## Ga5 Ti4 Zn1 [P4/m]
r²SCAN results
E_f: -0.5 eV atom⁻¹

## F6 Ni1 Pb1 [R3̄]
r2SCAN+U results
E_f: -2.2 eV atom⁻¹

## Pb1 Se2 Tl1 [Pmmn]
r2SCAN+rVV10 results
E_f: -0.5 eV atom⁻¹

## Hf1 O6 Sn2 [P4₂/mnm]
r²SCAN results
E_f: -2.5 eV atom⁻¹

## Cs2NaSb [Fm-3m]
r2SCAN+rVV10 results
E_f: -0.3 eV atom⁻¹

## Co1 Sc2 Zn1 [P4/mmm]
r²SCAN results
E_f: -0.4 eV atom⁻¹

## Bi1 Mg1 O3 [R3]
r²SCAN results
E_f: -1.8 eV atom⁻¹

## B20 chromium monosilicide
GGA-PBEsol results
E_f: -0.4 eV atom⁻¹
lab value: formation enthalpy -53.3 kJ/mol (298 K, Knudsen effusion mass spectrometry)

## Na1 Rb1 S1 [P4/nmm]
r²SCAN results
E_f: -1.3 eV atom⁻¹

## Ba1 Ge2 Ni1 [Cmcm]
r²SCAN results
E_f: -0.5 eV atom⁻¹

## In1 Se2 Ta1 [P6̄m2]
r²SCAN results
E_f: -0.7 eV atom⁻¹

## LiCr3O(PO4)3 [P21/m]
HSE results
E_f: -2.3 eV atom⁻¹

## Al1 W2 [I4/mmm]
r²SCAN results
E_f: 0.0 eV atom⁻¹

## HfTe [Pnma]
r²SCAN results
E_f: -0.8 eV atom⁻¹

## In2 Ru1 [P4/mmm]
r²SCAN results
E_f: -0.2 eV atom⁻¹

## Cl2 Co4 O12 Sr1 Te4 [C2/c]
r2SCAN+U+rVV10 results
E_f: -1.4 eV atom⁻¹

## Ge2 La3 Ni2 [Immm]
GGA-PBEsol results
E_f: -0.6 eV atom⁻¹

## Hg2SnSiP4 [I-4]
r²SCAN results
E_f: -0.1 eV atom⁻¹

## Li4Ni3Ti3Nb2O16 [P1]
r2SCAN+U results
E_f: -2.6 eV atom⁻¹

## Ca1 Sb2 Te4 [R3̄m]
r2SCAN+rVV10 results
E_f: -0.6 eV atom⁻¹

## C5 Ca4 Ni2 Rh1 [C2/m]
r²SCAN results
E_f: -0.3 eV atom⁻¹

## K₂CN₂ (potassium cyanamide) [C2/m]
r2SCAN+rVV10 results
E_f: -0.6 eV atom⁻¹

## Ni3 Zn1 [I4/mmm]
r²SCAN results
E_f: -0.1 eV atom⁻¹

## G-phase Ta₆Fe₁₆Si₇
r²SCAN results
E_f: -0.3 eV atom⁻¹